{"formula": "monoclinic C2H7N", "sg": "#14", "xc": "r²SCAN+rVV10", "theoretical minimum direct band gap [eV]": 5.46}
{"formula": "tetragonal lithium thallium mercury selenide (LiTlHgSe2)", "sg": "#119", "xc": "HSE06", "theoretical minimum direct band gap [eV]": 1.90}
{"formula": "tetragonal Li7ONS", "sg": "#107", "xc": "HSE06", "theoretical minimum direct band gap [eV]": 3.71}
{"formula": "tetragonal thallium cadmium tin telluride (Tl2CdSnTe4)", "sg": "#121", "xc": "HSEsol", "theoretical minimum direct band gap [eV]": 0.81, "theoretical fundamental gap including spin–orbit effects [eV]": 0.58, "mass density [g/cm3]": 7.50, "E_compound − E_competing phases [meV/atom]": -18}